formula	space group	functional	result
tetragonal Zr₅AuIn₄	P4/mmm, No. 123	DFT (r2SCAN)	shear modulus μ 53.7 GPa; elastic modulus (E) 138 GPa; negative ratio of transverse to axial strain 0.28; crystallographic density Dx 8.62 g/cc; bulk modulus 106 GPa; universal anisotropic index 0.71
orthorhombic SrHfCu₁₀	Pmmm, No. 47	DFT (r2SCAN)	ε′(633 nm) -8.4; imaginary dielectric function ε2(633 nm) 11
tetragonal Ca₃Ag₂Al	P4/mmm, No. 123	DFT (r2SCAN)	shear modulus μ 21.9 GPa; elastic modulus (E) 55.7 GPa; negative ratio of transverse to axial strain 0.27; crystallographic density Dx 3.98 g/cc; bulk modulus 40.2 GPa; universal anisotropic index 0.72
orthorhombic RhCu₂Zn₃	Cmmm, No. 65	DFT (r2SCAN)	L* value 83; redness (a*) 1; CIELAB yellow-blue coordinate b* 10; C* (CIELAB color) 10
monoclinic C₁₀H₁₈MnN₂O₈	P2₁/c, No. 14	r²SCAN+rVV10	band gap pressure coefficient -158 meV/GPa; calculated dE_g/d ln V 2.74 eV; calculated change in the smallest direct energy gap per unit volumetric strain 2.76 eV; d ln M/d ln V 0.01; bulk modulus 17.3 GPa
triclinic Fe₃S₄	P1̄, No. 2	DFT (r2SCAN)	heat of formation -0.43 eV/atom
monoclinic GeSiON₂	Cm, No. 8	hybrid DFT (HSE06)	calculated Eg (direct) 5.26 eV; calculated E_gap with SO coupling 5.26 eV
monoclinic BiPaTe₄	P2/m, No. 10	r²SCAN+rVV10	m*_DOS,h 3.4 m_0; 300 K effective density of valence-band states NV 1.5e+20 cm⁻³; energy separation between the two highest valence bands 0.13 eV
tetragonal Ni₇GaP₂	I4/mmm, No. 139	DFT (r2SCAN)	ε′(633 nm) -7.2; imaginary dielectric function ε2(633 nm) 19
YScFe4B4	P4/mmm	DFT (r2SCAN)	Vzz(Y) -7.41 ×10²¹ V/m²; Y-site field-gradient asymmetry parameter 0.00; Vzz(Sc) -2.85 ×10²¹ V/m²; Sc-site field-gradient asymmetry parameter 0.00; Sc quadrupolar coupling magnitude 15.2 MHz; highest zero-field quadrupole resonance frequency of the Sc nuclei 3.25 MHz
cubic VRuRhGa	F4̄3m, No. 216	DFT (r2SCAN)	V/N 13.5 Å³/atom
orthorhombic PrRh₂Sn₄	Pnma, No. 62	DFT (r2SCAN)	ρ × λ (worst axis) 83.5 ×10⁻¹⁶ Ω m²
orthorhombic YPd₅As₂	Immm, No. 71	DFT (r2SCAN)	first-neighbor distance r(Pd–As) 2.38 Å; first-neighbor distance r(Y–As) 3.06 Å
orthorhombic K₃In₂As₃	Cmce, No. 64	r²SCAN+rVV10	energy separation between the two highest valence bands 0.00 eV
tetragonal ScPt₉Ga₂	P4/mmm, No. 123	DFT (r2SCAN)	L* value 82; redness (a*) -3; CIELAB yellow-blue coordinate b* -4; C* (CIELAB color) 5
trigonal Sr₃MgOs₂O₉	P3̄m1, No. 164	r²SCAN shifted to the HSE06 gap	n(E ⊥ c) at 589 nm 2.75; c-axis refractive index at 589 nm 2.85
triclinic MnIn(BO₃)₂	P1̄, No. 2	r²SCAN+U	shear modulus μ 79.8 GPa; elastic modulus (E) 206 GPa; negative ratio of transverse to axial strain 0.29; crystallographic density Dx 4.88 g/cc; bulk modulus 157 GPa; universal anisotropic index 0.74
monoclinic BaSrAuO₃	C2/m, No. 12	DFT (r2SCAN)	elastic modulus c11 212 GPa; elastic modulus c12 75.9 GPa; elastic modulus c13 64.0 GPa; elastic modulus c22 190 GPa; elastic modulus c23 33.5 GPa; elastic modulus c33 119 GPa
tetragonal SrCaLa₂Rh	P4/mmm, No. 123	DFT (r2SCAN)	first-neighbor distance r(La–Rh) 2.81 Å; first-neighbor distance r(Ca–Rh) 3.01 Å; first-neighbor distance r(Sr–Ca) 3.97 Å
C4H14Cl2N2O	C2/c	r²SCAN+rVV10	band gap pressure coefficient 146 meV/GPa; calculated dE_g/d ln V -3.27 eV; calculated change in the smallest direct energy gap per unit volumetric strain -3.48 eV; bulk modulus 22.3 GPa
rhombohedral GdPaO₄	R3̄m, No. 166	DFT (r2SCAN)	average Bader charge of Gd 2.20 e; average Bader charge of Pa 2.98 e; average Bader charge of O -1.30 e
cubic TiCoIrZn	F4̄3m, No. 216	DFT (r2SCAN)	elastic modulus c11 252 GPa; elastic modulus c12 163 GPa; elastic modulus c44 116 GPa
orthorhombic La₃YIn	Cmcm, No. 63	DFT (r2SCAN)	heat of formation -0.25 eV/atom
hexagonal BaCuZn	P6̄m2, No. 187	DFT (r2SCAN)	Vzz(Ba) -6.66 ×10²¹ V/m²; Ba-site field-gradient asymmetry parameter 0.00; Ba quadrupolar coupling magnitude 38.0 MHz; highest zero-field quadrupole resonance frequency of the Ba nuclei 19.0 MHz; Vzz(Cu) 4.34 ×10²¹ V/m²; Cu-site field-gradient asymmetry parameter 0.00
tetragonal BaPdGa₆	P4/mmm, No. 123	DFT (r2SCAN)	nearest-neighbour Ga–Ga distance 2.58 Å; first-neighbor distance r(Pd–Ga) 2.60 Å; first-neighbor distance r(Ba–Ga) 3.42 Å
tetragonal ScTiGa₆	P4/mmm, No. 123	DFT (r2SCAN)	interband part of Im ε(ω) at a photon energy of 0.5 eV 78; interband part of Im ε(ω) at a photon energy of 0.75 eV 44; interband part of Im ε(ω) at a photon energy of 1 eV 29; interband part of Im ε(ω) at a photon energy of 1.25 eV 20; interband part of Im ε(ω) at a photon energy of 1.5 eV 23; interband part of Im ε(ω) at a photon energy of 2 eV 32
monoclinic NiSb₂Se₄	C2/m, No. 12	r²SCAN+rVV10	mean Ni Bader volume 11.8 Å^3; mean Sb Bader volume 24.1 Å^3; mean Se Bader volume 28.4 Å^3
Nb3V3Pt2	R32	DFT (r2SCAN)	mean local plus induced spin moment per V atom 0.79 μ_B
Tl4ICl3	Cmmm	r²SCAN+rVV10	electron mass parallel to the b-axis 0.35 m_0; conduction-band effective mass along a 0.38 m_0; effective mass of electrons along the crystallographic c axis 0.38 m_0
monoclinic Ti₃Sn₅S₁₂	Pm, No. 6	r²SCAN+rVV10	elastic modulus c44 18.6 GPa; elastic modulus c55 24.5 GPa; elastic modulus c66 28.5 GPa; elastic modulus c15 -1.1 GPa; elastic modulus c25 -1.1 GPa; elastic modulus c35 0.8 GPa
triclinic C₆H₇N₂NaO₆	P1̄, No. 2	r²SCAN+rVV10	shear modulus μ 10.4 GPa; elastic modulus (E) 27.2 GPa; negative ratio of transverse to axial strain 0.31; crystallographic density Dx 1.76 g/cc; bulk modulus 21.6 GPa; universal anisotropic index 1.6
cubic NaInGe	F4̄3m, No. 216	DFT (r2SCAN)	wavelength at the reflectance minimum 560 nm; reflectance at the dip minimum 40 %